First-principles data

r2SCAN gives MgGa2SnO6 [P-3m1] a length of lattice vector a of 3.145 Å and a cell parameter along the c axis of 13.80 Å. r2SCAN gives a neutral Mg vacancy (site 2 of 2) in Mg3Zn4O7 [C2] (28-atom cell, from the pure elements) a ΔE_f of 8.81 eV. r2SCAN predicts that Au substituting for Pt (site 1 of 3) in Na3Pt10Si5 [R32] (1 in 20) has a D(E) averaged from about 0.4 eV below to about 0.4 eV above E_F of 0.287 states/eV per atom. MS1 gives a vanadium atom occupying a Zr lattice site (12-fold site) in Zr5Te4 [I4/m, #87] (substituted fraction x = 1/15) a D(E) averaged from about 0.4 eV below to about 0.4 eV above E_F of 0.591 states/eV per atom.